First-principles data

Formula; Space group; System; Theory; Remark; Result
La3Rh2In3; P-62m; -; rVV10; -; density of states within about 0.2 eV of the Fermi level 0.725 states/eV per atom
IrAl₂; Pmmm; -; rev-vdW-DF2; -; density of states within about 0.2 eV of the Fermi level 0.310 states/eV per atom
InWTi₂; P4/mmm; +3% uniaxial strain along [110], other dimensions held; HSE; -; "density of states within about 0.2 eV of the Fermi level 0.439 states/eV per atom; mean Fermi velocity 4.437 10⁵ m/s; energy relative to the unstrained cell 12.82 meV/atom; uniaxial stress, positive in tension 7.629 GPa"
ZnAuSr; Imma; -; HSE; -; density of states within about 0.2 eV of the Fermi level 0.496 states/eV per atom
Pd₂WTi₃; Cmmm; at 4.5 GPa; HSE12s+SOC; -; density of states within about 0.2 eV of the Fermi level 0.722 states/eV per atom
InAu₃; Pmmn; -; WC; -; density of states within about 0.2 eV of the Fermi level 0.313 states/eV per atom
Ni₂RhMgC; P4/mmm; -; LDA (VWN); -; density of states within about 0.2 eV of the Fermi level 0.664 states/eV per atom
GaCdZr₄; I422; +2% uniaxial strain along [110]; r2SCAN+SOC; -; "density of states within about 0.2 eV of the Fermi level 0.925 states/eV per atom; energy relative to the unstrained cell 2.628 meV/atom; uniaxial stress, positive in tension 2.038 GPa"
MnFe2Sn; Fm-3m; -; HSE; not the ground state; "density of states within about 0.2 eV of the Fermi level 0.741 states/eV per atom; spin polarisation near the Fermi level -74.51 %; largest spin moment on one atom 3.936 μB"
Mg3ZrPt4; Im-3m; -; HISS+SOC; -; density of states within about 0.2 eV of the Fermi level 0.469 states/eV per atom
ordered SnCdSe₀.₅Te₁.₅; R3m; -; r2SCAN+rVV10+SOC; -; density of states within about 0.2 eV of the Fermi level 0.182 states/eV per atom
ordered ZrIn₀.₅Al₀.₅; P4/mmm; +1% biaxial strain in the (100) plane; r²SCAN; -; "density of states within about 0.2 eV of the Fermi level 0.640 states/eV per atom; mean Fermi velocity 4.226 10⁵ m/s; energy relative to the unstrained cell 2.816 meV/atom; mean in-plane stress, positive in tension 2.080 GPa"
Al₂Rh₃Nb; P4/mmm; on the lattice of NbRh3Ga2; WC; -; density of states within about 0.2 eV of the Fermi level 0.346 states/eV per atom
Ta5W; P4/mmm; -; r²SCAN; -; density of states within about 0.2 eV of the Fermi level 1.105 states/eV per atom
Co₂RuSi₃; P4/mmm; -; GGA-PBEsol; -; "density of states within about 0.2 eV of the Fermi level 0.521 states/eV per atom; shear modulus (Hill average) 82.34 GPa; Young's modulus (Hill average) 222.7 GPa; elastic constant C11 360.9 GPa; elastic constant C12 222.2 GPa; elastic constant C13 163.8 GPa"
Sn3Pb3Si2; P3m1; +1% biaxial strain in the (0001) plane; WC; -; density of states within about 0.2 eV of the Fermi level 0.216 states/eV per atom